Computed values

Formula	Symmetry	Case	Method	Remark	Result
the reaction Si3H8* + Cl* → SiH3SiH2SiH2* + HCl* on Si-terminated C54-TiSi2(111) precovered with 10.3 Cl per nm²	-	1.36 nm² cell	r2SCAN+rVV10//rev-vdW-DF2	the same calculation in rev-vdW-DF2 missed its lab check on clean surfaces' barriers; the layer has a lower arrangement that the search missed; the barrier may be too high, as the path starts above the reactants' lowest state; the surface itself rearranges; may include a further rebuilding of the surface; it binds differently on the clean surface	change in transition-state energy from the clean surface, with both energies relative to the gas 2.82 eV
NH3(a) → NH2(a) + H(a) on the Rh(111) surface with a preadsorbed nitrogen density of 6.0 atoms/nm²	-	1.01 nm² cell	r2SCAN+rVV10//rev-vdW-DF2	not checked against measurements; the layer rearranges into a lower form than its reference; the layer has a lower arrangement that the search missed; the slab's lower magnetic state isn't used	ΔE_rxn (species adsorbed separately) 0.73 eV
ordinary Si-Si bond near the interface between SiO2 and Si(001) (model 2)	-	1.9 Å into the Si from interface 1, total charge 0, reaction: Si-Si + H2O → Si-OH + H-Si	r2SCAN+rVV10	one path at one site in one model; not checked against measurements	ETS − EIS 1.75 eV; ETS − EFS 2.18 eV; total-energy change from initial to final state -0.43 eV
CH2CHCH* + O* → CH2CHC* + OH* on Ir(111)	-	-	r2SCAN+rVV10//rev-vdW-DF2	the same calculation in rev-vdW-DF2 missed its lab check	activation energy relative to the separately adsorbed reactants 1.41 eV
SiF adlayer on Si-terminated NbSi2(10-12)	-	1.53 nm² cell	rev-vdW-DF2	-	Φ(θ = 0.7 nm⁻²) 5.05 eV; Bader net charge per adsorbed species (mean) at 0.7/nm² -0.22 e; Φ(θ = 2.0 nm⁻²) 5.30 eV; Bader net charge per adsorbed species (mean) at 2.0/nm² -0.25 e; Φ(θ = 3.9 nm⁻²) 5.58 eV; Bader net charge per adsorbed species (mean) at 3.9/nm² -0.23 e
the gas-phase dissociative ionization e⁻ + VF5 → VF4 + F⁺ + 2 e⁻	-	-	PBE0-D3(BJ)//ωB97X-D3(BJ)	not checked against measurements; a structure keeps a stray imaginary mode	thermodynamic threshold energy at 0 K 19.95 eV
the intermediate in the aqueous cleavage of the Si-Si bond of Si(SiH3)(OH)2-SiH3 (a cluster model of silicon) by H2F3⁻	-	3 further explicit waters, etchant at 1 mol/L, associative path; at this point: adduct	ωB97M-V/SMD//B3LYP-D4	-	bond order (Wiberg) of the Si–Si linkage to the departing fragment 0.90; central Si atomic charge (IAO) 1.15 e; net atomic charge of the leaving Si from IAO population analysis 0.30 e; Si-F Wiberg bond order (new bond) 0.39
Al7GaN8	Cm	yttrium substitutional on gallium, an ordered alloy	DD-RSH-CAM	-	trap level Et − Ev (+/0) 0.72 eV; trap depth Ec − Et (+/0) 5.27 eV
monoclinic HfO2	P21/c	interstitial H next to interstitial N, charge -1, spin 1/2, about C1 symmetry, nucleus: Hf with 7 O at 2.05 to 2.33 Å and 1 N at 2.28 Å, 2.28 Å from the atom with the most spin	HSE06 hybrid DFT	this charge is never the stable one; the isotropic part lacks core polarization	¹⁷⁷Hf isotropic hyperfine parameter a_iso -19.2 MHz; ¹⁷⁷Hf anisotropic hyperfine parameter b (A∥ = a + 2b) 2.06 MHz
Sn-doped SrTiO3 perovskite (4 Sn replacing Ti per 8 f.u.)	-	one quasi-random cell, stress-free, space group Cc, pseudocubic axes a ≤ b ≤ c	r2SCAN+rVV10	not checked against measurements; omits the quantum motion that keeps real SrTiO3 non-polar; includes local shifts around the defects	average Ti polar off-centering along a 0.015 Å; mean polar off-centring of titanium along the b axis 0.050 Å; mean polar off-centring of titanium along the c axis 0.050 Å
a free-standing (001) film of 6 cation layers cut from polar orthorhombic (Pca21) ZrO2	-	polar axis c, with 2 NH3 taken up on each face per 27 Å² cell, faces named by its polarization as cut	LDA on r2SCAN+rVV10 geometries	not checked against measurements; the film left that phase as it relaxed, and what it became depends on the search; sensitive to the arrangement of H	vacuum level on the side the polarization points toward minus that on the opposite side -1.10 eV
interstitial O at the coincidence interface of Si-terminated CoSi2(111) with two sheets of graphene	-	one solute atom per 1.10 nm², matched at 3:7 surface cells, rotated by 10.9°, graphene strained by 0.1% and 0.1%	r2SCAN+rVV10	not checked against measurements; an idealized interface, with no sites tried inside the graphene	ΔEFS of an interstitial solute, bulk CoSi2 site to CoSi2 fracture surface (negative if bound) -1.55 eV